| Crystal | Space group | Functional | Density of states within about 0.4 eV of the Fermi energy [states/eV per atom] |
|---|---|---|---|
| Ta4MnSi | P4/mcc | TASK | 0.850 |